{"formula": "a-InGaZnO (In:Ga:Zn = 1:4:1)", "case": "Ga atom (bonded to 5 O; to 4 O without the defect; 3.46 Å from the defect) at an O vacancy (charge +2; the missing O was bonded to 1 In and 2 Ga; nearest metals In at 1.8 Å, Ga at 2.2 Å, Ga at 2.5 Å, In at 3.2 Å and Ga at 3.5 Å)", "xc": "r²SCAN", "remark": "not checked against measurements; a learned potential made the glass; includes a lasting rearrangement of the glass; without the cell's charged background, about 0.2 eV higher per unit of positive charge; with the core hole its sign may differ", "Ga 1s XPS binding energy shift (initial-state approximation) referenced to the mean of all Ga sites in the defect-free film [eV]": 0.12, "initial-state Ga 1s core-level binding energy shift relative to the same atom in the defect-free structure [eV]": 0.35}